DFT results

Within SCAN, a neutral Nb vacancy in TiNbB4 in P-3m1 (54-atom cell) is found to have a density of electronic states g(E) within roughly 0.4 eV on either side of the Fermi level of 0.197 states/eV per atom.
Ge<sub>3</sub>Si<sub>3</sub>N<sub>8</sub> in P-6, #174 was studied in HSE06@PBE, where its calculated maximum gap around the Fermi energy equals 4.487 eV and its calculated E<sub>LUMO</sub> − E<sub>HOMO</sub> equals 4.487 eV.